First-principles data

compound & space group & case & functional & remark & result \\
\hline
hydroxylated (101) face of α-cristobalite SiO2 with 4.9 OH nm⁻² present as single silanols & - & band of the bend of NH bonded to N and Ru (mixed with the twist of NH2 bonded to N and Ru; the higher in wavenumber of 2 such; one mode per cell) at the reacting site after the step O-Ru(EtCp)* + N2H4 → O-Ru(NHNH2)* + EtCpH (earlier: Ru(EtCp)(dmpd) binds at O-H and loses dmpd as Hdmpd; dmpd = 2,4-dimethylpentadienyl), 1.6 nm² cell & r2SCAN+rVV10 & not checked against measurements; the product may have lower forms & infrared band strength per cell for out-of-plane polarisation 4.8 km/mol \\
the gas-phase ligand exchange SiF4 + SiH2I2 → SiF3I + SiH2FI & - & - & ωB97X-D3(BJ) & - & molar activation entropy from infinitely separated reactants along the singlet reaction path at 1 bar and 298 K -155.4 J/(mol K); ΔE_ZPE (singlet TS minus separated reactants) 1.0 kJ/mol \\
bare Ir(111) surface & - & gain peak (mostly the O-H stretch of weakly hydrogen-bonded OH bonded to two Ir) in the infrared difference spectrum (after less before, reacting groups only, field normal to the surface, 20 cm-1 line width) of the step H2O → OH* + H* (H2O dissociates at a bond to H), 1.0 nm² cell & r2SCAN+rVV10 & such values missed their lab check in r2SCAN+rVV10; the product may have lower forms & harmonic frequency ω 3612 1/cm \\
HfZrO4 & #7 & complex of F substituting for O and Al substituting for Zr, polar orthorhombic phase, Hf and Zr in alternate (001) planes, charge +1, spin 1/2, on the O site with 2 Hf and 1 Zr at a mean 2.11 Å, about C1 symmetry, nucleus: Hf with 7 O at 2.02 to 2.30 Å, 2.3 Å from the atom with the most spin & r2SCAN on HSE06 geometries & a lower, rearranged state exists & spin density integrated over the atom's Voronoi cell -0.007 electrons \\
amorphous In-Ga oxide (In:Ga = 1:2) & - & Ga atom (bonded to 4 O; 3.63 Å from the defect) at an O vacancy (charge +2; the missing O was bonded to 2 Ga; nearest metals Ga at 2.2 Å, Ga at 2.7 Å, Ga at 2.9 Å, In at 3.4 Å and In at 3.5 Å) & HSE06 on r2SCAN geometries & such values missed their lab check; a learned potential made the glass & ⁷¹Ga C_Q 21.6 MHz \\
a-InGaZnO (In:Ga:Zn = 3:2:1) & - & Ga atom (bonded to 4 O at 1.82 to 1.85 Å), defect-free, quenched sample 6 & HSE06 on r2SCAN geometries & such values missed their lab check; a learned potential made the glass & ⁷¹Ga C_Q 16.5 MHz \\
uncoated AlN(10-10) substrate & - & ordered monolayer of the thiol C11H25NS (R-SH → RS* + H*, R = 11-aminoundecyl, H* on a surface anion), 3.24 molecules per nm², 1 per cell & rev-vdW-DF2 & this kind of calculation missed its lab check; such tilts were far too large & angle between the chain axis and the surface normal 54 ° \\
a-InGaZnO (In:Ga:Zn = 2:1:2) & - & O atom (bonded to 2 In, 1 Ga and 1 Zn; 3.48 Å from the defect) at an O vacancy holding one H (charge -1; as H on metal; the missing O was bonded to 3 In and 1 Zn; nearest metals In at 1.8 Å, In at 2.2 Å, Zn at 2.2 Å, In at 2.3 Å and Zn at 3.7 Å) & r2SCAN & such values missed their lab check; a learned potential made the glass; it may ionize in a larger cell; metals trap two of the electrons, and in HSE06 such forms are almost never as stable as charge +1 & ¹⁷O quadrupolar coupling constant C_Q -3.71 MHz; electric field gradient asymmetry parameter 0.85 \\
Cl migration along the fcc Au Σ11 (113)[1-10] symmetric tilt GB & - & - & PBEsol & the same calculation in r2SCAN missed its lab check & Arrhenius activation energy for diffusion along [1-10], including any point-defect formation term 0.89 eV; Arrhenius activation energy for diffusion along [33-2], including any point-defect formation term 1.25 eV; activation energy difference relative to bulk diffusion, along the easiest direction 0.01 eV; activation enthalpy of s·δ·Dgb relative to volume diffusion, lowest-energy direction -0.45 eV \\
W substituting for Ni at the Σ5 (310)[001] symmetric tilt grain boundary in fluorite NiSi2 & - & substituting for Ni 2.3 Å from the boundary plane, one solute atom per 0.92 nm² & r2SCAN & not checked against measurements & segregation energy relative to a substitutional site in bulk NiSi2 (negative = favorable segregation) 0.38 eV \\
bare Ni(111) & - & ordered monolayer of the phosphonic acid C8H19O3P (R-PO(OH)2 → RPO3H* + ½ H2, R = octyl), 3.21 molecules per nm², 1 per cell & BEEF-vdW on rev-vdW-DF2 geometries & this kind of calculation missed its lab check; such changes were mostly too negative & overlayer-induced change in work function ΔW -1.14 eV \\
a-InZnO (In:Zn = 1:5) & - & O atom (bonded to 1 In and 3 Zn; 2.98 Å from the defect) at an O vacancy holding two H (charge +2; as one H on metal and a hydroxyl; the missing O was bonded to 2 In and 2 Zn; nearest metals Zn at 1.9 Å, Zn at 1.9 Å, In at 2.6 Å, In at 2.9 Å and Zn at 3.3 Å) & r2SCAN & not checked against measurements; a learned potential made the glass; without the cell's charged background, about 0.2 eV higher per unit of positive charge; with the core hole its sign may differ & initial-state O 1s core-level binding energy shift relative to the O average in the defect-free film 0.50 eV; initial-state O 1s core-level binding energy shift relative to the same atom in the defect-free structure 0.23 eV \\
Pd at the Mo(110)/TiN(111) coincidence interface with Ti-terminated TiN & - & one solute atom per 0.98 nm², matched at 14:13 surface cells, rotated by 0.8°, TiN strained by 0.2% and -2.7% & r2SCAN & not checked against measurements; an idealized interface, with no sites tried inside the TiN & E_seg^FS, solute from a bulk substitutional site in Mo to the Mo fracture surface (negative = binding) -1.29 eV \\
aqueous oxidation of the Si-P bond of SiH2(OH)-PH2 (a cluster model of phosphorus-doped silicon) by peracetic acid with HF & - & 3 further explicit waters, etchant at 1 mol/L, its parts already together, multistep oxidation & B3LYP-D4/C-PCM & this method missed its lab check; a lower path may exist & ΔG at 25 °C from the lower to the upper of the two points defining the ωB97M-V barrier 75.2 kJ/mol \\
a-InGaZnO (In:Ga:Zn = 3:1:2) & - & O atom (bonded to 3 In and 1 Zn; 3.39 Å from the defect) at an O vacancy with one H 3.3 Å away (charge -1; as H on metal; the missing O was bonded to 3 In and 1 Zn; the metals nearest to the vacant site are In at 1.7 Å, In at 2.1 Å, In at 2.5 Å, In at 2.7 Å and Zn at 3.7 Å) & r2SCAN & not checked against measurements; a learned potential made the glass; it may ionize in a larger cell; metals trap two of the electrons, and in HSE06 such forms are almost never as stable as charge +1; without the cell's charged background, about 0.2 eV higher per unit of positive charge; with the core hole its sign may differ & initial-state O 1s core-level binding energy shift relative to the O average in the defect-free film -0.49 eV; initial-state O 1s core-level binding energy shift relative to the same atom in the defect-free structure 0.15 eV \\
the reaction AlI3* → AlI2* + I* on Al-terminated Al3Ti(110) precovered with 15.0 F per nm² & - & 1.4 nm² cell & r2SCAN+rVV10//rev-vdW-DF2 & the same calculation in rev-vdW-DF2 missed its lab check on clean surfaces' barriers; the surface itself rearranges; it may split as it lands; the layer has a lower arrangement that the search missed; the layer rearranges into a higher form than its reference, and a lower one may exist; may include a further rebuilding of the surface; only an estimate, as no saddle converged & Ea from the adsorbed reactant 1.42 eV \\
near-interface Si vacancy in Si2N2O/Si(001) & - & 3.5 Å into the Si from interface 1, at a site bonded to 4 Si & r2SCAN & one site in one model; a nearby site is lower; a lower state of another sort isn't counted; a broken-symmetry spin state; the same calculation in HSE06 missed its lab check & U_eff (q = +1) 0.21 eV; U_eff (q = 0) 0.65 eV; U_eff (q = -1) 0.33 eV; U_eff (q = -2) 0.28 eV \\
nitrided SiO2 on the (11-20) face of 4H-SiC & - & Si atom (bonded to 4 C at 1.88 to 1.94 Å; 3.4 Å from the defect's centre; 3.7 Å into the 4H-SiC from the interface) at interstitial H (charge +1; 3.3 Å into the 4H-SiC from the interface) in a stack & HSE06 & one small model of the interface & Si IAO charge (ground state) 1.04 e \\
pristine W(110) & - & adsorbed product of the step Ni(CO)4 → Ni(CO)3* + CO*, coverage 0.88 per nm² & r2SCAN on r2SCAN+rVV10 geometries & the product may have lower forms & work function of the adsorbate-covered surface 5.30 eV \\
a-GaZnO (Ga:Zn = 1:1) & - & O atom (bonded to 3 Ga and 1 Zn; to 2 Ga and 1 Zn without the defect; 3.81 Å from the defect) at interstitial H (charge -1; as a hydroxyl; nearest metals Zn at 2.2 Å, Zn at 2.3 Å, Ga at 2.4 Å, Ga at 2.5 Å and Zn at 2.6 Å) & HSE06 on r2SCAN geometries & such values missed their lab check; a learned potential made the glass; metals trap two of the electrons; includes a lasting rearrangement of the glass & ¹⁷O quadrupolar coupling constant C_Q 3.99 MHz \\
NH3 adsorbed on the Al/Cu-terminated (001) surface of η2-CuAl, indexed with b < c < a & - & - & r2SCAN+rVV10//rev-vdW-DF2 & the same calculation in rev-vdW-DF2 missed its lab check & adsorption energy ΔE_ads (exothermic negative) -1.25 eV \\
Mn at the hcp Ru Σ7(0001) twist boundary & - & substituting for Ru, 0.75 solute atoms per nm² & LDA & - & magnetic moment at the Mn solute site 2.24 μB \\
surface reaction PH(ads) → H(ads) + P(ads) on Al-terminated NiAl(100) & - & - & harmonic transition-state theory on r2SCAN+rVV10//rev-vdW-DF2 & the same calculation in rev-vdW-DF2 missed its lab check on barriers & log10 of the forward rate coefficient in s⁻¹ at 200 °C 4.0; log10 of the forward rate coefficient in s⁻¹ at 300 °C 5.6; log10 of the forward rate coefficient in s⁻¹ at 400 °C 6.7; log10 of the reverse rate constant in s⁻¹ at 300 °C, per site at unit coverages -0.3 \\
ligand substitution in aqueous medium ([Hf(OH)4(H2O)2] + C6H6O3 ⇄ [Hf(C6H5O3)(OH)3(H2O)] + 2 H2O) & - & ligand, in any protonation state: maltolate & LC-ωPBE-D3(BJ)/SMD//B3LYP-D4 with no outer waters & not checked against measurements, and ωB97M-V/SMD's mean absolute error on binding constants is 9.3 log units & log K value for the reaction at 25 °C 9.1 \\